First-principles data

r2SCAN meta-GGA run on Y4Al5Si6 (Cmc21) finished: average Y Bader charge = 1.58 e, average Al Bader charge = 1.54 e, average Si Bader charge = -2.34 e
r2SCAN meta-GGA run on LaCoGa4 (Cmcm) finished: average La Bader charge = 1.37 e, average Co Bader charge = -0.65 e, average Ga Bader charge = -0.18 e
r2SCAN meta-GGA run on K3CaMg2H9 (P-3m1) finished: average K Bader charge = 0.80 e, average Ca Bader charge = 1.48 e, average Mg Bader charge = 1.66 e, average H Bader charge = -0.80 e
r²SCAN+U+rVV10 run on TlMnTiCl6 (Cc) finished: average Tl Bader charge = 0.80 e, average Mn Bader charge = 1.46 e, average Ti Bader charge = 1.93 e, average Cl Bader charge = -0.70 e
r2SCAN meta-GGA run on Mn2FeNiN (P4/mmm) finished: average Mn Bader charge = 0.81 e, average Fe Bader charge = 0.61 e, average Ni Bader charge = -0.59 e, average N Bader charge = -1.64 e
r2SCAN meta-GGA run on MnAu3In (P21/m) finished: average Mn Bader charge = 0.99 e, average Au Bader charge = -0.60 e, average In Bader charge = 0.80 e
r2SCAN meta-GGA run on γ-SnF2 (P41212) finished: average Sn Bader charge = 1.61 e, average F Bader charge = -0.80 e
r2SCAN meta-GGA run on CaRh3O4 (Pm-3n) finished: average Ca Bader charge = 1.57 e, average Rh Bader charge = 0.89 e, average O Bader charge = -1.06 e
r2SCAN meta-GGA run on YIrZn (Pnma) finished: average Y Bader charge = 1.71 e, average Ir Bader charge = -1.80 e, average Zn Bader charge = 0.08 e
r2SCAN meta-GGA run on PaSc2Os3 (P-3m1) finished: average Pa Bader charge = 1.40 e, average Sc Bader charge = 1.58 e, average Os Bader charge = -1.52 e
r2SCAN meta-GGA run on BaCa2Ge3O9 (P-1) finished: average Ba Bader charge = 1.65 e, average Ca Bader charge = 1.64 e, average Ge Bader charge = 2.41 e, average O Bader charge = -1.35 e
r²SCAN+U run on Li4V2F9 (P-3c1) finished: average Li Bader charge = 0.92 e, average V Bader charge = 1.86 e, average F Bader charge = -0.82 e
r²SCAN+rVV10 run on C6H14MgN8O14 (P-1) finished: average Mg Bader charge = 1.78 e, average C Bader charge = 0.62 e, average O Bader charge = -0.84 e, average N Bader charge = -0.20 e, average H Bader charge = 0.56 e
r2SCAN meta-GGA run on CaRhSi2 (Pnma) finished: average Ca Bader charge = 1.38 e, average Rh Bader charge = -1.05 e, average Si Bader charge = -0.16 e
r2SCAN meta-GGA run on YFe9Al2 (P4/mbm) finished: average Y Bader charge = 1.67 e, average Fe Bader charge = -0.38 e, average Al Bader charge = 0.86 e
r²SCAN+rVV10 run on C10H8Br2CdCl2N2 (P2_1/c) finished: average N Bader charge = -1.33 e, average H Bader charge = 0.11 e, average Cd Bader charge = 1.24 e, average C Bader charge = 0.20 e, average Br Bader charge = -0.05 e, average Cl Bader charge = -0.68 e
r2SCAN meta-GGA run on TaNb2In (P4/mmm) finished: average Ta Bader charge = 0.04 e, average Nb Bader charge = 0.34 e, average In Bader charge = -0.72 e
r2SCAN meta-GGA run on Pd2Be (I4/mmm) finished: average Pd Bader charge = -0.78 e, average Be Bader charge = 1.56 e
r2SCAN meta-GGA run on Zr3PdC (Cmcm) finished: average Zr Bader charge = 1.43 e, average Pd Bader charge = -2.04 e, average C Bader charge = -2.25 e
r²SCAN+U run on Tl2CoMnCl6 (P-1) finished: average Tl Bader charge = 0.80 e, average Co Bader charge = 1.29 e, average Mn Bader charge = 1.48 e, average Cl Bader charge = -0.73 e
r²SCAN+rVV10 run on KBeInF4 (P2_1/m) finished: average K Bader charge = 0.90 e, average Be Bader charge = 1.78 e, average In Bader charge = 0.87 e, average F Bader charge = -0.89 e
r²SCAN+rVV10 run on CuHfSnS3 (Pmma) finished: average Cu Bader charge = 0.42 e, average Hf Bader charge = 2.14 e, average Sn Bader charge = 0.73 e, average S Bader charge = -1.10 e
r2SCAN meta-GGA run on Y5Ni6 (Cmmm) finished: average Y Bader charge = 1.54 e, average Ni Bader charge = -1.29 e
r²SCAN+rVV10 run on Cs2LaPrSe4 (P2/m) finished: average Cs Bader charge = 0.77 e, average La Bader charge = 1.86 e, average Pr Bader charge = 1.90 e, average Se Bader charge = -1.33 e